Simulation summary

1. Ta₂N (space group No. 162), S at an interstitial site (Sᵢ), another low site, S next to 6 Ta and 1 N, host N displaced off the lattice sites, 2.07 Å from the nearest ideal Ta site: r2SCAN ħω_min of the three S normal modes (frozen host) 56 meV, energy quantum of the second-highest of the three localised sulfur vibrations with the host held fixed 56 meV, energy of the highest of the three local vibrational modes of S in a frozen host lattice 58 meV
2. reaction Ru(C2H5)Cp(CO)2* → RuCp(CO)2* + C2H5* on Ru(10-11): harmonic transition-state theory on RPBE//rev-vdW-DF2 log₁₀ of the forward rate constant kf (s⁻¹) at 200 °C 6.5, log₁₀ of the forward rate constant kf (s⁻¹) at 300 °C 7.9
3. vacancy-compensated, anion-doped Pca2₁ HfO₂ with C on 3.12% of anion sites and 3.12% of O sites empty, stress-free, Hf32C2O60 cell: r2SCAN+rVV10 Z*(Hf), mean 5.13 e, Z*(O), mean -2.66 e, Z*(C), mean -2.10 e
4. AlN, Ni dopant on an Al site (Ni_Al), charge -2, spin 1/2, about Cs symmetry, nucleus: N with 3 Al at 1.82 Å and 1 Ni at 2.06 Å, 2.06 Å from the atom with the most spin: HSE06 PAW-sphere p spin population of the atom 0.003 electrons
5. MoSi₂ (space group No. 139), Fe dopant on a Si site (Fe_Si), rich limits set by the pure elements or spontaneous vacancies, ignoring other compounds: RPBE on r2SCAN geometries (remark: not checked against measurements; may not be converged with the cell's size) heat of solution of bulk iron at the Mo-rich limit 1.17 eV, heat of solution of bulk iron at the Si-rich limit 1.86 eV
6. ordered Hf₀.₅Zr₀.₅O₂ (space group No. 7), vacancy–Sc defect pair (V_O–Sc_Hf), an ordered alloy, in its lowest form at each charge: DD-r2SCAN (remark: not checked against measurements) relaxation volume of the defect with charge -1, electron chemical potential at the VBM -1.1 Å³, relaxation volume at charge -1, Fermi level at the bottom of the conduction band -3.3 Å³, strain derivative of the defect formation energy, dE_f/dε, for biaxial tension in the (001) plane, q = -1, EF at the VBM 3 meV/%, strain derivative of the defect formation energy under uniaxial tension along [100], charge state -1, Fermi level at the VBM 27 meV/%
7. B(NH₂)(OH)–NHB(NH₂)₂ cluster model of boron nitride with its B–N bond cleaved by HF plus H₃O⁺ in aqueous solution, 3 further explicit waters, etchant at 1 mol/L, its parts already together, associative path: PBE0-D3(BJ)/SMD//B3LYP-D4 (remark: this method missed its lab check; no saddle was found, so a constrained structure stands in for it) relative Gibbs energy of TS3 (B-N scission, 25 °C, separated reactants = 0) -21.6 kJ/mol
8. ZnO, vacancy–Ag defect pair (V_O–Ag_Zn), charge 0, spin 1/2, about Cs symmetry, nucleus: Ag with 3 O at 2.33 to 2.34 Å, part of the defect and with the most spin: DD-PBE0 on HSE06 geometries (remark: this charge is never the stable one) spin-up minus spin-down electron count in the atom's Voronoi cell 0.190 electrons